Calculations on Cu2AlGaO4 in P-3m1 with GGA-PBEsol yield an a of 2.911 Å, a c-axis length of 11.37 Å, a theoretical density of 5.727 g/cm³ and a mean nearest-neighbor separation of 1.875 Å. With PET-MAD-S 1.6 (machine-learned potential), we obtain for AuAlN2 in R3m a formation energy from the elements of 0.15 eV atom⁻¹.